{"compound": "monoclinic HfO₂", "space_group": "No. 14", "system": "(C_{O}–Y_{Hf}) defect complex, charge 0, spin 1/2, on the O site with 3 Hf at a mean 2.08 Å, about C1 symmetry, nucleus: Hf with 7 O at 2.05 to 2.22 Å, 3.09 Å from the atom with the most spin", "method": "DD-PBE0 on HSE06 geometries", "remark": "the isotropic part lacks core polarization", "isotropic hyperfine coupling constant of ¹⁷⁷Hf [MHz]": 12.4, "dipolar ¹⁷⁷Hf hyperfine coupling constant T (A∥ = a_iso + 2T) [MHz]": 0.84}